According to PET-OMat-S+D3(BJ) (machine-learned potential), a sheet of SnGeSb4Te8 (space group Cm) (2 layers) has a cleaving energy of 0.50 J/m^2.

At the rev-vdW-DF2 level, a sheet of GeSb2Te4 (space group R3m) (1 layer) (remark: doubtful) shows a cleaving energy of 0.35 J/m^2.

According to rev-vdW-DF2, a nanosheet of SnGeSSe (space group Pmc2₁, no. 26) (1L nanosheet) (remark: doubtful) has a cleaving energy of 0.52 J/m^2.

According to PBE+D3(BJ), a nanosheet of VHfTaSe₆ (space group R3, no. 146) (2 layers thick) has a cleaving energy of 0.55 J/m^2.

At the optB86b-vdW level, a sheet of GeSb2Se4 (space group R3m) (1 layer) shows a cleaving energy of 0.44 J/m^2.

At the PET-OMat-S+D3(BJ) (machine-learned potential) level, a nanosheet of In₂SeS (space group R3m, no. 160) (3 layers thick) shows a cleaving energy of 0.31 J/m^2.

At the PBE+D3(BJ) level, a sheet of MgSn2O3 (space group Cmc21) (2 layers) shows a cleaving energy of 0.35 J/m^2.

At the rev-vdW-DF2 level, a nanosheet of SnPtS₂Se₂ (space group Pm, no. 6) (1L nanosheet) shows a cleaving energy of 0.41 J/m^2.